DFT results

According to r2SCAN+rVV10, the (100) face of ordered Mg0.25Hg0.75S (#215) has a semilocal electron affinity of 5.16 eV and a semilocal ionisation energy of 5.92 eV.